LAK + defect scattering theory gives a silicon self-interstitial in cubic RuSi (Pm-3m, cubic) (remark: not checked against measurements; may not be converged with the cell's size) a Δρ$_{0}$/c in the dilute limit of 18.4 μΩ cm per at.%.
DFT-r2SCAN gives an O atom (bonded to 4 Zn at 1.96 to 2.05 Å) in amorphous indium-zinc oxide (1:2 In:Zn) (defect-free quenched configuration #1) (remark: such values missed their lab check; a learned potential made the glass) a C_Q(¹⁷O) of 1.94 MHz and a η (EFG) of 0.58.
RPBE//rev-vdW-DF2 predicts that conversion of surface-bound cyclo[CH(O)CH$_{2}$CH$_{2}$CHCHCH$_{2}$CH$_{2}$CH] to cyclo[CCH$_{2}$CH$_{2}$CH(O)CHCH$_{2}$CH$_{2}$CH] by O adatoms, with OH* as co-product, on Rh(111) has an activation barrier with respect to the separately adsorbed reactants of 1.22 eV.
DFT-r2SCAN gives wurtzite GaN with Mg on 4.17% of the cation sites and Si on 4.17% of the cation sites (stress-free, one quasi-random Ga44Mg2Si2N48 cell, uniform polarization reversal through the layered hexagonal structure) (remark: not checked against measurements) a ferroelectric switching barrier of 481.7 meV per formula unit, a reaction energy of polarization switching, E$_{final}$ − E$_{initial}$, without dopant rearrangement of 0.5 meV per formula unit and a ½ΔP on switching, c-axis component of 133.9 μC/cm2.
r2SCAN + spin-orbit coupling gives Li2MgIn (Fm-3m) (remark: not checked against measurements) a Sharvin conductance per unit area through the (001) plane of 0.613 ×10¹⁵ S/m², a Sharvin conductance per unit area through the (110) plane of 0.635 ×10¹⁵ S/m², a Sharvin conductance per unit area through the (111) plane of 0.657 ×10¹⁵ S/m² and a ⟨G/A⟩ in the ballistic limit, averaged over all plane normals of 0.637 ×10¹⁵ S/m².
ωB97M-V//ωB97X-D3(BJ) gives the gas-phase dissociative ionization e⁻ + C6H5Br → Ph + Br⁺ + 2 e⁻ (parent molecule: bromobenzene) a minimum energy thermochemically required for the reaction at 0 K of 15.18 eV.
RPBE//rev-vdW-DF2 predicts that the elementary step C$_{2}$H$_{2}$* → CHC* + H* over the silicon-terminated (021) facet of C49-phase TiSi$_{2}$ (axis convention a < c < b) (remark: not checked against measurements) has a reaction energy for separately adsorbed reactants and products of 0.25 eV.
DFT-r2SCAN predicts that a Ga atom (bonded to 5 O; 3.09 Å from the defect) at an O vacancy holding one H (charge +1; as H on metal; the missing O was bonded to 1 In, 1 Ga and 1 Zn; nearest metals Ga at 1.8 Å, In at 2.1 Å, Zn at 2.5 Å, Ga at 2.8 Å and Zn at 3.4 Å) in amorphous oxide with a metal composition of In:Ga:Zn = 1:2:1 (remark: such values missed their lab check; a learned potential made the glass) has a ⁷¹Ga NMR quadrupolar coupling parameter C_Q of 8.2 MHz and a η (EFG) of 0.12.
DFT-HSE06 predicts that a Si dangling bond back-bonded to three N atoms near the interface of Si$_{3}$N$_{4}$ on the polar faces of Al$_{0.25}$Ga$_{0.75}$N (1.0 Å into the amorphous Si3N4 from interface 2, the N face, (000-1), of Al0.25Ga0.75N against Si3N4, total charge +1, reaction: Si-H + H on an anion → bare Si + H2) (remark: one path at one site in one model; the bonds that change differ from those named; the end is hardly a minimum; not checked against measurements) has a reverse reaction barrier of 0.02 eV and an energy of reaction (final minus initial state) of 1.85 eV.
ωB97M-V//ωB97X-D3(BJ) gives the gas-phase dissociative ionization e⁻ + SnCl3(NMe2) → SnCl3 + NMe2⁺ + 2 e⁻ (remark: not checked against measurements; a ground state's spin is unsure; the ion is taken intact, though it has a lower isomer) a minimum energy thermochemically required for the reaction at 0 K of 11.30 eV.
HISS predicts that the molecular O$_{2}$ interstitial defect in low-density a-InGaZnO$_{4}$ (5.24 g/cc) (site beside a cavity, triplet O$_{2}$ when q = 0, no metal–O bond at either end) (remark: a learned potential made the glass; not checked against measurements, and a related check on crystals missed; one site in one model) has a (0/2-) thermodynamic transition level below the conduction band edge of 0.67 eV, a (0/-) thermodynamic transition level below the conduction band edge of 0.23 eV and a (-/2-) thermodynamic transition level below the conduction band edge of 1.10 eV.
RPBE//r2SCAN+rVV10 predicts that the reaction SiCl2(g) + Cl* → SiCl3* (insertion in a surface bond) at a surface Si atom on Cl/Si(001)-(2×1) with ε∥ = +3.0% (2.51 nm² surface cell) (remark: not checked against measurements) has a forward reaction barrier from the adsorbed state of 0.74 eV, an E$_{TS}$ relative to separated reactants of 0.89 eV, an activation energy of the reverse reaction of 1.39 eV and a maximum uphill energy along the reaction pathway, from any state to any later one of 0.89 eV.
ωB97M-V//ωB97X-D3(BJ) gives the gas-phase dissociative ionization e⁻ + VMe3 → VMe2 + CH3⁺ + 2 e⁻ (remark: not checked against measurements) a minimum energy thermochemically required for the reaction at 0 K of 12.02 eV.
transition-state theory on optB88-vdW//r2SCAN+rVV10 predicts that the reaction [C3H4F3S]* + MoO2Cl2 → Cl* + [C3H4F3S]MoO2Cl at a full inhibitor layer of CF3C2H4SH (bound by CF3C2H4SH + OH* → C3H4SF3* + H2O; 2.7 per nm²) on amorphous Al$_{2}$O$_{3}$ surface bearing 7.2 OH groups per nm² (1.11 nm² surface unit cell, gas-phase pressure of 10 Pa) (remark: not checked against measurements; no saddle was found; one patch of a glass that a learned potential made; the products lie above the transition state; the slab has a lower form; with estimated vibrations) has a log10 of the reaction probability per impingement at T = 400 °C of 0.0.
PBE0-D3(BJ)//ωB97X-D3(BJ) gives the gas-phase dissociative ionization e⁻ + Zn(NEtMe) → Zn + NEtMe⁺ (rearranged) + 2 e⁻ (remark: not checked against measurements) a minimum energy thermochemically required for the reaction at 0 K of 5.66 eV.
ωB97X-D3(BJ) gives the gas-phase reaction Al(CH$_{3}$)$_{2}$Cl + CH$_{3}$OH → Al(CH$_{3}$O)(CH$_{3}$)$_{2}$ + HCl a d(Al–O) of the new bond in the first product of 1.70 Å, a first-product Mayer bond order for the newly created Al–O bond of 1.14, a partial atomic charge (Hirshfeld) on Al in product 1 of 0.62 e, a H-Cl distance (new bond, second product) of 1.28 Å and a Mayer bond order (MBO) of the newly formed H–Cl bond in the second product of 0.99.
transition-state theory on HSE06-D3(BJ)//r2SCAN+rVV10 predicts that the reaction [C4H11O2Si]* + Ru(tmm)(CO)3 → [C4H11O2Si]Ru(tmm)(CO)2* + CO (Ru(tmm)(CO)3 = tricarbonyl(trimethylenemethane)ruthenium) at a full inhibitor layer of butyltrihydroxysilane (bound by Si(nBu)(OH)3 + H* → SiC4H11O2* + H2O; 2.8 per nm²), less one molecule per cell, on amorphous SiO$_{2}$ surface bearing 4.1 OH groups per nm² (1.45 nm² surface unit cell, gas-phase pressure of 10 Pa) (remark: not checked against measurements; from a constrained structure, not a true saddle; one patch of a glass that a learned potential made; the slab has a lower form; with estimated vibrations) has a log10 of the site-normalized net reaction rate in s⁻¹ at 150 °C, with competing channels neglected of -17.1, a log10 of the site-normalized net reaction rate in s⁻¹ at 250 °C, with competing channels neglected of -14.2 and a log10 of the site-normalized net reaction rate in s⁻¹ at 350 °C, with competing channels neglected of -12.2.
r2SCAN-D4/SMD//B3LYP-D4 predicts that the Si(OSiH$_{3}$)$_{3}$-SiH$_{3}$ + HF$_{2}$⁻ reaction in water (Si-Si cleavage, cluster model of Si under native SiO_x) (associative pathway, 3 additional explicit waters, etchant concentration 1 mol/L) (remark: this method missed its lab check; the change with temperature is unreliable; B3LYP-D4 and ωB97M-V disagree, so the saddle may be misplaced) has a log10 of the per-bond transition state theory rate in s⁻¹ at 80 °C in 1 M etchant of -0.2.
r2SCAN+rVV10 predicts that an unsupported (100) nanosheet comprising 6 cationic layers of antipolar Pbca-HfO$_{2}$ (HCl adsorbed on both surfaces at 1 per 26 Å² each, indexed to lattice parameters 10.0, 5.2 and 5.0 Å) (remark: not checked against measurements) has a ⟨q$_{Bader}$⟩ of cations in cation layer 1 (surface layer = 1, average of both faces) of 2.61 e, a ⟨q$_{Bader}$⟩ of cations in cation layer 2 (surface layer = 1, average of both faces) of 2.66 e and a ⟨q$_{Bader}$⟩ of cations in cation layer 3 (surface layer = 1, average of both faces) of 2.66 e.
DFT-HSE06 gives wurtzite ZnO:La with 4.17% cation-site substitution and 2.08% of cation sites vacant for charge compensation (fully relaxed Zn$_{45}$La$_{2}$O$_{48}$ supercell, one special quasi-random structure) (remark: not checked against measurements) an a-axis length of 3.264 Å and a c of 5.265 Å.
r2SCAN+rVV10//rev-vdW-DF2 predicts that the surface reaction Ru(C$_{2}$H$_{5}$)(CO)_ads → Ru(C$_{2}$H$_{5}$)_ads + CO_ads over Ru(10-11) (remark: the same calculation in rev-vdW-DF2 missed its lab check) has an activation energy from the adsorbed reactant of 0.11 eV.
DFT-r2SCAN gives a Ga atom (bonded to 4 O; 2.17 Å from the defect) at an O vacancy (charge +2; the missing O was bonded to 3 Ga; nearest metals Ga at 2.2 Å, Ga at 2.2 Å, Ga at 2.8 Å, Ga at 3.3 Å and Zn at 3.4 Å) in amorphous gallium-zinc oxide (2:1 Ga:Zn) (remark: not checked against measurements; a learned potential made the glass; includes a lasting rearrangement of the glass; without the cell's charged background, about 0.2 eV higher per unit of positive charge; with the core hole its sign may differ) an initial-state gallium 1s core-electron binding energy minus its mean value in the film without defects of 0.93 eV and an initial-state Ga 1s core-level binding energy shift relative to the same atom in the defect-free structure of 0.17 eV.
ωB97M-V//ωB97X-D3(BJ) gives the gas-phase dissociative ionization e⁻ + AlMe3(NH3) → AlMe2(NH3)⁺ + CH3 + 2 e⁻ (remark: not checked against measurements) a minimum energy thermochemically required for the reaction at 0 K of 8.53 eV.
PBE0-D3(BJ)//ωB97X-D3(BJ) predicts that the gas-phase dissociative electron attachment e⁻ + Rh(acac)(chd) → Rh(acac)⁻ + chd (acac: acetylacetonato, chd: 1,3-cyclohexadiene) (remark: not checked against measurements; a ground state's spin is unsure) has a minimum energy thermochemically required for the reaction at 0 K of 2.56 eV.
LAK on r2SCAN geometries gives an In atom (bonded to 6 O; 4.00 Å from the defect) at an O vacancy (charge 0; the missing O was bonded to 3 Ga; nearest metals Ga at 1.5 Å, Ga at 1.6 Å, Ga at 2.2 Å, Ga at 3.5 Å and Ga at 3.9 Å) in amorphous In-Ga oxide (In:Ga = 1:5) (remark: such values missed their lab check, which had only other elements; a learned potential made the glass) a ¹¹⁵In quadrupolar coupling constant C_Q of -249 MHz.
r2SCAN-D4//ωB97X-D3(BJ) gives gaseous CrO2Cl (name: chlorodioxochromium) (remark: not checked against measurements) an E(neutral) − E(anion) at the anion's equilibrium geometry of 3.43 eV.
DFT-HSE06 predicts that a nitrogen-on-oxygen antisite in sinoite (Si$_{2}$N$_{2}$O) (lowest-energy configuration for each charge state) (remark: the supercell may bias an open shell's anisotropy; not checked against measurements) has a change in defect formation energy at -1.5% volumetric strain under hydrostatic deformation, charge state 0 of 39 meV, a change in defect formation energy at +1.5% volumetric strain under hydrostatic deformation, charge state 0 of -39 meV, a change in defect formation energy at -2% biaxial strain in the (001) plane for charge state 0 of 127 meV, a change in defect formation energy at +2% biaxial strain in the (001) plane for charge state 0 of -130 meV, a strain-induced shift in formation energy for charge state q = 0, uniaxial stress along [100], ε = -1% of 29 meV and a strain-induced shift in formation energy for charge state q = 0, uniaxial stress along [100], ε = +1% of -31 meV.
rev-vdW-DF2 gives a 5-layer stack of WS2 in AbA CaC BcB CaC AcA stacking (stacking written from the bottom layer up, anion sites capitalized) (remark: not checked against measurements) a lattice constant a (taken from the isolated layer and kept fixed) of 3.170 Å, an interlayer binding energy E$_{b}$ per interface of 22.63 meV/Å², a change in electrostatic potential from the bottom vacuum to the top vacuum of 61.0 mV and an out-of-plane polarization P_2D (positive upward) of 0.540 pC/m.
r2SCAN+rVV10//rev-vdW-DF2 predicts that the formation of atomic silicon and hexafluoroacetylacetonate from SiOC(CF$_{3}$)(CHC(CF$_{3}$)(O)) on Ir(111) (all species adsorbed) (hfac: hexafluoroacetylacetonate) (remark: not checked against measurements) has a reaction energy for separately adsorbed reactants and products of 0.37 eV.
DFT-HSE06 gives a Si dangling bond (backed by three Si, a centre of the Pb family) near the interface of Si$_{4}$O$_{5}$N$_{2}$ on (001) silicon (0.9 Å into the Si from interface 1, total charge 0, reaction: Si• + HF → Si-F + H) (remark: one path at one site in one model; a route with other bond changes is lower; the released atom ends up bonded, not free; an end point may not be fully relaxed; more than one step, with one saddle converged; not checked against measurements) a reverse reaction barrier of 1.30 eV.
r2SCAN-D4/SMD//B3LYP-D4 with no outer waters predicts that the aqueous conversion of [Ce(C3H3O4)(H2O)7]²⁺ (capped square antiprismatic, doublet, ligand bound by 2 carboxyl O, protonated at carboxyl O) to [Ce(C3H3O4)(H2O)8]²⁺ (tricapped trigonal prismatic, doublet, ligand bound by 1 carboxyl O, protonated at carboxyl O) (balanced by liquid water; ligand, in any protonation state: malonate) (remark: not checked against measurements; Ce's f orbital was held fixed, which can move it by several kJ/mol) has a standard Gibbs free energy change at 25 °C of 1.4 kJ mol⁻¹.
PBE0-D3(BJ)//ωB97X-D3(BJ) predicts that the gas-phase dissociation IrCp(SMe2) → Ir(SMe2) + Cp (remark: not checked against measurements; a ground state's spin is unsure) has a bond dissociation energy (BDE) at 0 K of 3.49 eV.